First-principles data

Crystal	Space group	Functional	Lowest optical phonon at the zone centre (negative if imaginary) [cm⁻¹]
TiSn$_3$Se$_8$	P2/m, No. 10	r²SCAN+D3(BJ)	-87.92